Calculated properties

At the HSE06 on r²SCAN+rVV10 geometries level, a free-standing (011) film of 8 cation layers cut from polar orthorhombic (Pca21) HfO2 (polar axis c, with 2 × (F⁻ added on the positive face and O replaced by F on the negative face) per 37 Å² cell) (remark: not checked against measurements; it may have no barrier to the lower form; only metastable; the k-mesh can miss a band edge) shows a surface ionization energy at the positive end of the polarization of 6.88 eV, an ionisation energy I of the surface with negative bound charge of 6.48 eV, an electron affinity of the positive polar surface of 1.87 eV, an electron affinity (EA) on the face with negative polarisation charge of 1.47 eV and a calculated E_gap (counting any surface states) of 5.01 eV.

According to r²SCAN+rVV10, a free-standing (001) slab of polar orthorhombic (Pca21) ZrO2 with 12 cation layers (polar direction c, 27 Å² surface cell with 1 F⁻ attached to the positive face and 1 O exchanged for F on the negative face) (remark: not checked against measurements; the k-mesh can miss a band edge) has a surface ionization energy at the positive end of the polarization of 6.66 eV, an ionisation energy I of the surface with negative bound charge of 7.30 eV, an electron affinity of the positive polar surface of 2.70 eV, an electron affinity (EA) on the face with negative polarisation charge of 3.33 eV and a calculated E_gap (counting any surface states) of 3.96 eV.